DFT results

* aqueous-phase Si–H scission by HF2⁻ in the Si(SiH3)F2-H cluster model of Si, 3 extra explicit H2O, [etchant] = 1 M, associative pathway: ωB97M-V/C-PCM//B3LYP-D4 (remark: this method missed its lab check; the change with temperature is unreliable) log10 of the Eyring rate constant per bond (s⁻¹) at 80 °C and 1 M etchant 5.9
* zinc blende AlN with Mg on 4.17% of the cation sites and Ti on 4.17% of the cation sites, stress-free, one quasi-random Al44Mg2Ti2N48 cell: r²SCAN+rVV10 effective coordination of Al atoms 4.0, average first-shell bond length of Al 1.892 Å, effective coordination of Ti atoms 4.0, average first-shell bond length of Ti 1.916 Å, effective coordination of Mg atoms 4.0, average first-shell bond length of Mg 2.029 Å
* alpha-quartz SiO2 (space group P3221, no. 154), H in an interstitial position adjacent to F in an interstitial position, charge +1, spin 1/2, about C1 symmetry, nucleus: Si with 4 O at 1.59 to 1.69 Å, 1.69 Å from the atom with the most spin: PBEsol on HSE06 geometries (remark: HSE06, which gave the structure, may spread the hole too far; the isotropic part lacks core polarization) Fermi-contact hyperfine coupling a for silicon-29 18.7 MHz, axial component b of the ²⁹Si hyperfine tensor (A∥ = a + 2b) -0.55 MHz
* Zn7Ru9Sb8 (space group Fm-3m, no. 225), r2SCAN-relaxed structure: r²SCAN product of bulk resistivity and electron mean free path, ρ₀λ, for constant mean free path 38.5 ×10⁻¹⁶ Ω m²
* AlN, N interstitial adjacent to a N interstitial, q = -2: r²SCAN (remark: such values missed their lab check) initial-state N 1s core-level binding-energy shift relative to the perfect crystal, averaged over 2 atoms 3.8 Å from the defect center -1.21 eV, N 1s initial-state CLS (binding-energy scale, perfect-crystal reference) of one atom at a distance of 4.0 Å from the defect centre -1.29 eV, N 1s initial-state CLS (binding-energy scale, perfect-crystal reference) of one atom at a distance of 4.1 Å from the defect centre -1.25 eV
* Al(CH2CHCH2)(C2H5)2 adsorbed on IrAl(110) exposing both Al and Ir atoms: detailed balance with unit sticking on r²SCAN+rVV10//rev-vdW-DF2 (remark: the same calculation in rev-vdW-DF2 missed its lab check on binding energies) log10 of the desorption rate constant in s⁻¹ at 200 °C -15.1, log10 of the desorption rate constant in s⁻¹ at 300 °C -9.0, log10 of the desorption rate constant in s⁻¹ at 400 °C -4.6
* Si-Si bond-breaking attack of HF2⁻(aq) on the SiF3-SiH3 cluster model of silicon, 3 extra explicit H2O, [etchant] = 1 M, associative pathway: ωB97M-V/SMD//B3LYP-D4 (remark: this method missed its lab check; in ωB97M-V/SMD it lies below a neighboring minimum, so is no barrier from that side) Gibbs energy of activation Δ‡G for TS1 measured from the isolated reactants (formation of the Si-F bond, 25 °C) 12.6 kJ/mol
* (0001) surface of ruthenium with a quarter monolayer of oxygen in a (2×2) array of hcp hollows, following uptake of 4.0 chlorine atoms per square nanometer, 1.01 nm² surface cell: rev-vdW-DF2//r²SCAN+rVV10 (remark: a rebuilt layer, which a real surface needn't reach; r2SCAN+rVV10 missed its lab check on level shifts) electronic work function 5.35 eV, work function change upon surface modification -0.09 eV